First-principles data

1. CaY3Ag4 (P4/mmm), neutral Y interstitial, 32-atom cell, from the pure elements: DFT-PBEsol formation energy 3.13 eV
2. RhCo2Ni (I4/mmm), (100) surface, 7.1 Å film: DFT (LDA) work function 4.74 eV
3. Pt₂Au(110) surface (I4/mmm, No. 139), 7.9 Å film: HSEsol density of states within about 0.2 eV of the Fermi level 0.670 states/eV per atom
4. GaAl₂As₂Sb (Imm2, No. 44): r2SCAN+D3(BJ)-ATM mean electron effective mass 0.35 m_e
5. Cd₃ZnSn₂O₈ (Imm2, No. 44), Zn_Cd[0] center (6-fold site), 28-atom cell, from the pure elements: DFT-r2SCAN formation energy -0.72 eV
6. RhAsTe (P2₁3, No. 198): DFT-PBEsol lattice constant a 6.150 Å, density 8.721 g/cm³, mean distance to the nearest neighbour 2.534 Å, shortest distance between two atoms 2.493 Å; vs experiment: RhAsTe (pyrite type, Pa-3): density 8.66 g/cm³ (298 K, X-ray density)
7. Cs₃KAg₂Sb₂ (Pm, No. 6), V_Sb[0] center (9-fold site), 32-atom cell: DFT-HSE06 mean outward shift of the defect site's first shell of neighbours -0.058 Å, largest shift of a host atom 0.606 Å
8. Hf4ZrS8Te2, sheet: DFT (LDA) ionization energy 5.35 eV
9. Al₂SSe₂ (I4₁md, No. 109), Sb_S center, 1 in 6: PBEsol+SOC net spin moment of the cell 0.996 μB, largest spin moment on one atom 0.296 μB, largest orbital moment on one atom, in size 0.022 μB
10. Y₂RuNi(110) surface (Fm3̄m, No. 225), 4.7 Å film: DFT-PBEsol density of states within about 0.2 eV of the Fermi level 0.874 states/eV per atom
11. Al2CS (I-42d), (110) surface, 8.9 Å film: HISS computed smallest direct gap 2.189 eV
12. Co2AgAl (P-6m2): DFT-PBEsol density of states within about 0.4 eV of the Fermi level 1.146 states/eV per atom, spin polarisation near the Fermi level -41.94 %
13. Ti₃MoRh(001) surface (Cmcm, No. 63), 6.6 Å film: vdW-DF-C09 density of states within about 0.2 eV of the Fermi level 0.915 states/eV per atom
14. BaAg₂GeS₄(001) surface (I222, No. 23), 11.9 Å film: DFT-r2SCAN electron affinity 3.53 eV
15. Ba₂SrAl₂As₄ (P1̄, No. 2): DFT-HSE06 computed widest gap near the Fermi level 0.793 eV, computed gap between filled and empty levels 0.793 eV
16. InGa₂Al₄N₇ (R3m, No. 160), V_Ga[0] center (site 1 of 2), 42-atom cell: DFT-PBEsol net spin moment of the cell 2.999 μB, largest spin moment on one atom 0.553 μB
17. Ca₃IrAl₃Si₂, (101̄0) slab, about 12 Å thick (on the ordered crystal's own axes), with Sr for the outermost Ca: v2-sregTM computed band gap 0.00 eV
18. Ge6SiC (Cm), (010) surface, 9.4 Å film: HISS ionization energy 5.03 eV
19. Sc₄Ni₈Pt₈ZnAu₃ (Fmm2, No. 42): DFT-HSE06 (remark: doubtful: it includes the strain energy of another functional's geometry) energy of mixing from ScNi2Pt2Au and ScNi2Pt2Zn in the Imm2 structure -7.702 meV/atom
20. SrPtH₄ (Immm, No. 71), V_H[0] center, 36-atom cell, from the pure elements: DFT-HSE06 (remark: doubtful: it includes the strain energy of another functional's geometry) formation energy 1.39 eV
21. NiHfAs2 (Pnma), (001) surface, 13.0 Å film: DFT-r2SCAN density of states within about 0.2 eV of the Fermi level 0.542 states/eV per atom
22. Sc₂PdAg(110) surface (P4/mmm, No. 123), 7.0 Å film: vdW-DF3-opt2 work function 3.72 eV
23. CrCo₂ (Cmcm, No. 63): DFT-r2SCAN (remark: without LO-TO splitting) highest zone-center phonon frequency 315 cm-1
24. Cs2AgNbSe4 (Fddd), Ti substituting for Nb, 1 in 4: r2SCAN+D3(BJ)-ATM (remark: doubtful) net spin moment of the cell 0.999 μB
25. Ba₂La₂CoTe₂O₁₂ (R3̄, No. 148), V_O[0] center (next to 1 Te), 38-atom cell: DFT-HSE06 computed widest gap near the Fermi level 2.914 eV, computed gap between filled and empty levels 2.914 eV, net spin moment of the cell 6 μB, largest spin moment on one atom 2.698 μB
26. MoIr3 (P63/mmc), Cu substituting for Ir, 1 in 18: DFT-r2SCAN lattice constant a 5.492 Å, lattice constant c 4.383 Å, mean distance from the doped site to its 12 nearest neighbours 2.720 Å, change in volume per atom -0.489 %
27. Co3AgCu3 (Cm): EAM (force field) volume 12.5 Å³/atom
28. Au₂Zn₂Al (P2/c, No. 13), V_Zn[0] center (12-fold site), 30-atom cell: DFT-r2SCAN density of states within about 0.4 eV of the Fermi level 0.303 states/eV per atom
29. TiNi₆Ga (P4/mmm, No. 123): DFT-r2SCAN computed band gap 0.00 eV
30. MgPt₅Pd₂(100) surface (I4/mmm, No. 139), 5.8 Å film: DFT-r2SCAN work function 5.11 eV
31. Hf3Nb3Pd4Al6 (Amm2): r2SCAN+SOC (remark: doubtful: it includes the strain energy of another functional's geometry) energy of mixing from Hf3Pd2Al3 and Nb3Pd2Al3 in the P-62m structure 15.97 meV/atom
32. Hf₄FePt (P4/mcc, No. 124), Oᵢ[0] center, 24-atom cell: DFT (LDA) density of states within about 0.4 eV of the Fermi level 0.981 states/eV per atom